Calculated properties

formula  system  method  remark  result
α-quartz SiO2(0001) with 9.7 F per nm²  etch step (*O)SiF3 + F(g) → *O• + SiF4(g) (F• breaking the last Si-O back bond, from the Si side; once the site has reacted with 1 HF), 1.44 nm² cell  r²SCAN+rVV10  -  zero-point correction to the activation barrier (from the adsorbed state) -0.01 eV; zero-point correction to the transition-state energy (relative to the separated reactants) 0.00 eV; zero-point correction to the adsorption energy before reaction 0.01 eV; zero-point correction to the reaction energy (from the separated reactants to the separated products) 0.00 eV
β-Si3N4(10-10) with 4.5 NH2 and 4.5 NH per nm²  etch step (*N)2SiF2 + HF(g) → (*N)SiF3 + *NH (HF breaking the Si-N back bond, with a neighbouring group of the surface as the proton's relay; once the site has reacted with 1 HF), 1.32 nm² cell  r²SCAN+rVV10  -  zero-point correction to the activation barrier (from the adsorbed state) -0.05 eV; zero-point correction to the transition-state energy (relative to the separated reactants) 0.01 eV; zero-point correction to the adsorption energy before reaction 0.06 eV; zero-point correction to the reaction energy (from the separated reactants to the product) 0.13 eV
(110) surface of germanium with every outermost atom terminated by a single hydrogen atom  etch step (*Ge)Ge(OH)3 + H2O(g) + NH3(g) → *GeH + Ge(OH)4(g) + NH3(g) (H2O breaking the last Ge-Ge back bond, with NH3 as the proton's relay; once the site has reacted with 2 H2O), in-plane cell area of 1.36 nm²  r²SCAN+rVV10  -  zero-point correction to the activation barrier (from the adsorbed state) -0.01 eV; zero-point correction to the transition-state energy (relative to the separated reactants) 0.19 eV; zero-point correction to the co-adsorption energy of both molecules before reaction 0.19 eV
clean m-HfO<sub>2</sub>(001)  etch step Br2(g) → Br (on 1 Hf and 1 O) + Br (on 2 Hf), with the surface's Hf-O formed, and Hf-O parted (Br2 breaking its Br-Br bond), cell area 1.06 nm²  r²SCAN+rVV10  the saddle covers only a later part of the step; the surface is metastable, as it has a lower form  zero-point correction to the activation barrier (from the adsorbed state) -0.02 eV; zero-point correction to the transition-state energy (relative to the separated reactants) 0.01 eV